Calculated properties

ilmenite-type NaNbO3 [R-3], ion: Na, by: vacancy, directions: 1 | a learned potential (on structures that it relaxed and DFT didn't) | migration barrier for Na by vacancies along the easiest path, by a learned potential: 0.44 eV
Cs12HfSiTe2F16 [P-3m1] | r2SCAN+rVV10 | formation energy: -3.00 eV/atom
Ca27Po2S25 [Immm, orthorhombic] | DFT-r2SCAN | volume: 23.9 Å³/atom
Ti4Ni2N [Fd-3m] | DFT-r2SCAN | volume: 12.7 Å³/atom
Li-Ba-Ag compound LiBa2Ag16 [R3m, rhombohedral], neutral missing Li atom | DFT-r2SCAN | change of the net moment by a vacancy: 0.00 μB
strontium magnesium ruthenium oxide (Sr3Mg2RuO3) [P4/nmm, tetragonal] | r2SCAN+rVV10 | magnetic moment: 0.00 μB/atom
LiLaTe2 [P3m1] | derived from HSE06, and from the study of doping limits (r2SCAN+rVV10, against HSE06's band edges) | span between the two doping limits: 1.22 eV
Ba2PdHfO6 [Fm-3m], (210) surface | r2SCAN+rVV10 | surface energy: 1.81 J/m2
KZr10O2N9 [P-3m1, trigonal], nonmagnetic calculation | DFT-r2SCAN | density: 6.72 g/cm³ | cohesive energy: 6.91 eV/atom | states at Fermi level: 0.219 per eV per atom
Pt-Zr-Al compound Pt2ZrAl [P63/mmc, hexagonal] | DFT-PBEsol | density: 12.50 g/cm³ | energy above competing phases: -49 meV/atom | states at Fermi level: 0.59 per eV per atom
Y4TeS5 [C2, monoclinic] | r2SCAN+rVV10 | bulk modulus: 70 GPa
K2MgAu9 [Pmm2] | DFT-PBEsol | formation energy: -0.24 eV/atom
GdBi17Te17Se18S [Cm], (010) surface | r2SCAN+rVV10 | surface energy: 0.44 J/m2
Zr36Au17C17PS [Cm, monoclinic] | DFT-r2SCAN | formation energy: -0.80 eV/atom
YNb2C3 [P-3m1] | r2SCAN, for its lowest face | surface energy: 1.28 J/m² | work function: 3.48 eV
Ca15BeZrO3(SeO3)15 [P1] | r2SCANh | computed band gap: 4.98 eV
YNiSi3 [Cmmm] | DFT-r2SCAN | bulk modulus: 128 GPa
Sr3PbSe4 [Cmcm] | r2SCAN+rVV10 | formation energy: -1.93 eV/atom
Ta3AuC2As [P21/m, monoclinic] | DFT-PBEsol | shear modulus: 70 GPa | Young's modulus: 189 GPa
palladium gallium antimonide (Pd6GaSb) [P4/mmm, tetragonal] | DFT-r2SCAN | density: 11.18 g/cm³ | energy above competing phases: 26 meV/atom | cohesive energy: 4.19 eV/atom | states at Fermi level: 0.26 per eV per atom
barium aluminum arsenide (Ba3Al2As4) [C2/c, monoclinic] | r2SCAN+rVV10 | magnetic moment: 0.00 μB/atom
strontium tantalum oxide (SrTaO3) [I4/mcm, tetragonal], (0 0 1) surface | DFT-r2SCAN | surface energy: 1.21 J/m2
vanadium tungsten oxide (V2W2O11) [Pnma, orthorhombic] | DFT-r2SCAN | computed least direct gap: 2.22 eV
Sc8ThGe2S8 [C2, monoclinic] | DFT-r2SCAN | shear modulus: 55 GPa | Young's modulus: 136 GPa
Y11ThTa3TcO28 [P1, triclinic] | DFT-r2SCAN | formation energy: -3.62 eV/atom
indium gallium nitride (InGaN2) [Pmc21, orthorhombic], (0 1 0) surface | r2SCAN+rVV10 | surface energy: 1.84 J/m2
Zn4Ti3Ge3O16 [P-1, triclinic], (0 1 -1) surface | DFT-r2SCAN | surface energy: 1.08 J/m2
CsCa7W8O31F [P1] | r2SCANh | computed band gap: 5.03 eV
Ca3NF3 [Pm-3m, cubic] | an estimate of Ce³⁺'s light (r2SCAN+U ΔSCF and a learned potential's force constants) | estimated Stokes shift of Ce³⁺: 0.69 eV | estimated width of each of Ce³⁺'s two emission bands at 300 K: 341 meV
La7C36O6 [P-31m, trigonal] | r2SCAN+rVV10 | bulk modulus: 135 GPa
K2Sn3O7 [Pnma], (001) surface | DFT-r2SCAN | ionization potential: 5.35 eV
Bi12AuTa3O28 [P1], (100) surface | DFT-r2SCAN | surface energy: 0.59 J/m2